First-principles data

vdW-DF-cx gives neutral V_Hf in Hf3CrAl3Ge2 in P31m, trigonal (simulation box of 27 atoms) a density of states within about 0.4 eV of the Fermi level of 0.497 states/eV per atom, a spin polarisation near the Fermi level of -22.21 %, a net spin moment of the cell of 3.08 μB and a largest spin moment on one atom of 1.754 μB.
r2SCAN+SOC predicts that neutral Al_Ge in Zr3CuAl3Ge2 in P-62m, hexagonal (simulation box of 27 atoms) has a density of states within about 0.4 eV of the Fermi level of 0.348 states/eV per atom.
SOGGA predicts that Hf_Zr (next to 12 Zr) in MgZr3 in P4/mmm, tetragonal (1 out of 27) has a density of states within about 0.4 eV of the Fermi level of 0.984 states/eV per atom.
r2SCAN+rVV10+SOC predicts that neutral Au_Pd in Ca2Pd3Au in R-3m, rhombohedral (simulation box of 24 atoms) has a density of states within about 0.4 eV of the Fermi level of 0.396 states/eV per atom.